Computed values

DFT (PBEsol) predicts that the Zr2N(101) surface (space group I41/amd) has a work function of 2.93 eV.
DFT (r2SCAN) predicts that the (10-12) surface of Zr5N6 (space group P63/mmc) has a work function of 3.48 eV.
DFT (PBEsol) predicts that the (001) surface of ReAg6Al2 (space group I4/mmm) has a work function of 4.21 eV.
DFT (PBEsol) gives the CsSc2S3(01-12) surface (space group P-3m1) a work function of 2.56 eV.
r²SCAN+rVV10 gives the beta-molybdenum digermanide(110) surface a work function of 4.26 eV.
r²SCAN+rVV10 gives the ScGe2VSe6(001) surface (space group F222) a work function of 5.22 eV.
r²SCAN+rVV10 predicts that the (100) surface of AcS (space group Fm-3m) has a work function of 1.81 eV.
DFT (r2SCAN) gives the Ti6BN3(10-2) surface (space group P21/m) a work function of 4.54 eV.
DFT (r2SCAN) predicts that the PrCoSn2(001) surface (space group P21/m) has a work function of 4.58 eV.
DFT (r2SCAN) gives the Mo3B2(211) surface (space group P4/mbm) a work function of 4.41 eV.
DFT (PBEsol) gives the LuTi2N2(103) surface (space group Immm) a work function of 3.13 eV.
DFT (r2SCAN) gives the (0001) surface of Hf2TiSn2C2 (space group R-3m) a work function of 5.10 eV.